Simulation summary

According to r2SCAN+rVV10 with HSE06 band edges, BaZnO<sub>2</sub>(01-12) on a BaSnO<sub>3</sub>(100) substrate, fit 2 has a band offset VBM(film) − VBM(substrate) of 0.0754 eV and a band offset CBM(film) − CBM(substrate) of 1.47 eV.
At the r2SCAN+rVV10 with HSE06 band edges level, InGaP<sub>2</sub>(112) [zincblende (110)] on a LaInO<sub>3</sub>(100) substrate shows a band offset VBM(film) − VBM(substrate) of 2.46 eV and a band offset CBM(film) − CBM(substrate) of -0.106 eV.